First-principles data

crystal	symmetry	case	theory	remark	result
cobalt manganese nitride CoMnN2	R3m	(11-20) facet, 7.4 Å thick film	PBEsol	doubtful	electron work function 5.3 eV
gadolinium indium nitride GdInN2	R-3m	-	r²SCAN	-	ΔHf -0.9 eV atom⁻¹